Task: estimate the SevenNet-0 (machine-learned potential) result for orthorhombic Br2 Co1 Cr1 S2 (Pmm2) (remark: doubtful: it includes the strain energy of another functional's geometry).
Answer: ΔH_f -0.6 eV atom⁻¹

Q: What does BLYP give for CsRbK2Nb4O12 (I4/mmm) (remark: doubtful: it includes the strain energy of another functional's geometry)?
A: The ΔH_f is -2.6 eV atom⁻¹.